Calculated properties

Crystal  Symmetry  System  Method  Hole mass (harmonic mean over directions) [m_e]
CsBi  P21/c  +6.75% shear strain between [001] and [010]  DFT-r2SCAN  0.588